[PET-OMat-S (machine-learned potential)] Cd₅Se₄Te (C2/m): incompressibility = 53 GPa